interstitial diffusion of H along the (101) twin boundary of the C54 phase of TiSi2, axis convention a < b < c (shortest to longest)
functional: r2SCAN meta-GGA
remark: not checked against measurements
segregation energy relative to the same defect in bulk TiSi2 (negative = favourable): 0.07 eV

diffusion of the interstitial N along the coincidence interface of C54 TiSi2(001) with Ru(0001), matched at 1:3 surface cells, rotated by 29.9°, Ru strained by 2% and 1.4%, with a the shortest axis and c the longest
functional: r2SCAN meta-GGA
remark: this method missed its lab check; an idealized interface
segregation energy relative to the same defect in bulk TiSi2 (negative = favourable): -0.34 eV

diffusion of the pair of substitutional P and a vacancy on Si sites along the coincidence interface of C54 TiSi2(001) with Si-terminated 3C-SiC(111), surface unit cell ratio 3:7, rotation angle 10.7°, SiC strain 1.6% and 1%, axis convention a < b < c
functional: r2SCAN meta-GGA
remark: this method missed its lab check; an idealized interface
segregation energy relative to the same defect in bulk TiSi2 (negative = favourable): -2.23 eV